Calculated properties

HSE12s+SOC predicts that Nb₂LaCaO₆ (R32, no. 155) has an atomic volume of 12.6 A^3/atom. r²SCAN predicts that ordered Zn₀.₅Hg₀.₅S (P3m1, no. 156) (keeping the ZnHgSe₂ lattice) has a lowest zone-center optical phonon frequency (negative if imaginary) of 26.08 cm^-1.